Computed values

According to r2SCAN, InBa2O3Br in P4/nmm has a shear modulus of 32.7 GPa, a Young modulus of 82.2 GPa, a ν of 0.26, a density ρ of 6.06 g/cm^3, a bulk modulus −V(∂P/∂V) of 50.3 GPa and a universal anisotropy factor AU of 0.96.
According to r2SCAN, Sr2Pt(OH)8 in P21/c has a shear modulus of 30.7 GPa, a Young modulus of 78.7 GPa, a ν of 0.28, a density ρ of 4.64 g/cm^3, a bulk modulus −V(∂P/∂V) of 59.1 GPa and a universal anisotropy factor AU of 0.08.
According to r2SCAN, intermetallic Ti3Pd2Zn in P4mm has a shear modulus of 47.0 GPa, a Young modulus of 127 GPa, a ν of 0.35, a density ρ of 7.53 g/cm^3, a bulk modulus −V(∂P/∂V) of 146 GPa and a universal anisotropy factor AU of 2.9.
At the r2SCAN level, NdP3O9 in C2221 shows a shear modulus of 32.8 GPa, a Young modulus of 86.0 GPa, a ν of 0.31, a density ρ of 3.61 g/cm^3, a bulk modulus −V(∂P/∂V) of 73.4 GPa and a universal anisotropy factor AU of 1.9.
At the r2SCAN level, intermetallic SrCu2Zn in R-3m shows a shear modulus of 24.0 GPa, a Young modulus of 63.2 GPa, a ν of 0.31, a density ρ of 5.65 g/cm^3, a bulk modulus −V(∂P/∂V) of 54.5 GPa and a universal anisotropy factor AU of 2.0.
At the r2SCAN+U level, K3CeP2O8 in P21/m shows a shear modulus of 26.7 GPa, a Young modulus of 69.1 GPa, a ν of 0.30, a density ρ of 3.66 g/cm^3, a bulk modulus −V(∂P/∂V) of 55.1 GPa and a universal anisotropy factor AU of 0.81.
At the r2SCAN level, intermetallic Fe2Pt3Cu in P4/mmm shows a shear modulus of 79.5 GPa, a Young modulus of 212 GPa, a ν of 0.33, a density ρ of 15.3 g/cm^3, a bulk modulus −V(∂P/∂V) of 214 GPa and a universal anisotropy factor AU of 0.76.
According to r2SCAN, Hf2Ge in I4/mcm has a shear modulus of 102 GPa, a Young modulus of 247 GPa, a ν of 0.21, a density ρ of 12.4 g/cm^3, a bulk modulus −V(∂P/∂V) of 142 GPa and a universal anisotropy factor AU of 0.08.
According to r2SCAN, intermetallic Ni2Al9 in P21/c has a shear modulus of 60.6 GPa, a Young modulus of 154 GPa, a ν of 0.27, a density ρ of 3.66 g/cm^3, a bulk modulus −V(∂P/∂V) of 112 GPa and a universal anisotropy factor AU of 0.32.
According to r2SCAN+rVV10, C5H9ErN2O8 in C2221 has a shear modulus of 15.1 GPa, a Young modulus of 41.1 GPa, a ν of 0.36, a density ρ of 2.61 g/cm^3, a bulk modulus −V(∂P/∂V) of 44.5 GPa and a universal anisotropy factor AU of 1.2.
According to r2SCAN+rVV10, ordered MgTe0.75Se0.25 in P-4m2 has a shear modulus of 13.9 GPa, a Young modulus of 37.5 GPa, a ν of 0.35, a density ρ of 3.70 g/cm^3, a bulk modulus −V(∂P/∂V) of 41.2 GPa and a universal anisotropy factor AU of 1.0.
According to r2SCAN, intermetallic Ta4V3 in P6/mmm has a shear modulus of 60.2 GPa, a Young modulus of 164 GPa, a ν of 0.37, a density ρ of 12.9 g/cm^3, a bulk modulus −V(∂P/∂V) of 204 GPa and a universal anisotropy factor AU of 0.31.
At the r2SCAN level, the lanthanum palladium silicide La4Pd3Si in Pmm2 shows a shear modulus of 17.3 GPa, a Young modulus of 47.7 GPa, a ν of 0.38, a density ρ of 7.21 g/cm^3, a bulk modulus −V(∂P/∂V) of 66.4 GPa and a universal anisotropy factor AU of 0.66.
According to r2SCAN+U+rVV10, humboldtine (FeC2O4·2H2O) has a shear modulus of 16.3 GPa, a Young modulus of 42.2 GPa, a ν of 0.29, a density ρ of 2.52 g/cm^3, a bulk modulus −V(∂P/∂V) of 20.8 GPa and a universal anisotropy factor AU of 5.9.
At the r2SCAN level, intermetallic Pd6PtBi2 in C2/m shows a shear modulus of 25.9 GPa, a Young modulus of 73.3 GPa, a ν of 0.42, a density ρ of 13.5 g/cm^3, a bulk modulus −V(∂P/∂V) of 148 GPa and a universal anisotropy factor AU of 2.0.
At the r2SCAN level, GdAl22O34 in P-1 shows a shear modulus of 74.0 GPa, a Young modulus of 193 GPa, a ν of 0.31, a density ρ of 3.53 g/cm^3, a bulk modulus −V(∂P/∂V) of 162 GPa and a universal anisotropy factor AU of 2.1.
At the r2SCAN+rVV10 level, the rubidium cerium silver selenide Rb2CeAg2Se4 in C2/m shows a shear modulus of 18.6 GPa, a Young modulus of 47.4 GPa, a ν of 0.28, a density ρ of 5.56 g/cm^3, a bulk modulus −V(∂P/∂V) of 35.1 GPa and a universal anisotropy factor AU of 0.28.
According to r2SCAN, the magnesium manganese iridium boride Mg2MnIr5B2 in P4/mbm has a shear modulus of 115 GPa, a Young modulus of 294 GPa, a ν of 0.28, a density ρ of 14 g/cm^3, a bulk modulus −V(∂P/∂V) of 221 GPa and a universal anisotropy factor AU of 0.24.
At the r2SCAN level, intermetallic Y5Sc5Sn6 in Amm2 shows a shear modulus of 52.1 GPa, a Young modulus of 126 GPa, a ν of 0.21, a density ρ of 5.55 g/cm^3, a bulk modulus −V(∂P/∂V) of 70.8 GPa and a universal anisotropy factor AU of 0.09.
According to r2SCAN+rVV10, CuSbTe in Pnma has a shear modulus of 23.3 GPa, a Young modulus of 61.1 GPa, a ν of 0.31, a density ρ of 6.20 g/cm^3, a bulk modulus −V(∂P/∂V) of 54.8 GPa and a universal anisotropy factor AU of 0.78.
According to r2SCAN, intermetallic Sc6CuSn2 in P-62m has a shear modulus of 34.6 GPa, a Young modulus of 89.7 GPa, a ν of 0.30, a density ρ of 4.69 g/cm^3, a bulk modulus −V(∂P/∂V) of 71.0 GPa and a universal anisotropy factor AU of 3.6.
According to r2SCAN+rVV10, the hafnium vanadium telluride Hf2VTe4 in C2/m has a shear modulus of 41.2 GPa, a Young modulus of 101 GPa, a ν of 0.22, a density ρ of 8.50 g/cm^3, a bulk modulus −V(∂P/∂V) of 60.6 GPa and a universal anisotropy factor AU of 0.51.
At the r2SCAN level, LaMgPtAl in C2/m shows a shear modulus of 29.5 GPa, a Young modulus of 77.4 GPa, a ν of 0.31, a density ρ of 7.15 g/cm^3, a bulk modulus −V(∂P/∂V) of 66.3 GPa and a universal anisotropy factor AU of 1.2.
At the r2SCAN level, intermetallic La5AgZn4 in P4/mmm shows a shear modulus of 24.7 GPa, a Young modulus of 63.6 GPa, a ν of 0.29, a density ρ of 6.62 g/cm^3, a bulk modulus −V(∂P/∂V) of 50.4 GPa and a universal anisotropy factor AU of 0.68.